Calculated properties

- Y$_4$ScSb$_5$ (yttrium scandium antimonide), (100) surface slab, about 14 Å thick ({310} on the underlying cubic axes): rev-vdW-DF2 density of states within about 0.2 eV of the Fermi energy 0.174 states/eV per atom
- Ba-Pd-Ni-Ga compound BaPdNiGa in R3m, (11$\bar{2}$0) facet, 6.4 Å film: vdW-DF-cx density of states within about 0.2 eV of the Fermi energy 0.546 states/eV per atom